{"formula": "Ir5Zn2GeB2", "sg": "Pmmm", "xc": "r2SCAN", "density [g/cc]": 15.62, "formation energy with respect to competing phases [meV per atom]": 115, "E_coh [eV/atom]": 5.68, "density of states at the Fermi level [per eV per atom]": 0.41}
{"formula": "URuGe", "sg": "Pnma", "xc": "r2SCAN", "density [g/cc]": 12.12, "formation energy with respect to competing phases [meV per atom]": 14, "E_coh [eV/atom]": 5.76, "density of states at the Fermi level [per eV per atom]": 0.53}
{"formula": "La3Po4", "sg": "Cmmm", "xc": "r2SCAN", "density [g/cc]": 7.22, "formation energy with respect to competing phases [meV per atom]": 17, "E_coh [eV/atom]": 4.46, "density of states at the Fermi level [per eV per atom]": 0.40}
{"formula": "tetragonal zircon BiVO4", "xc": "r²SCAN+rVV10", "density [g/cc]": 6.33, "formation energy with respect to competing phases [meV per atom]": 18, "E_coh [eV/atom]": 5.30, "measured": "density = 6.25 g/cm³ (dreyerite, X-ray)"}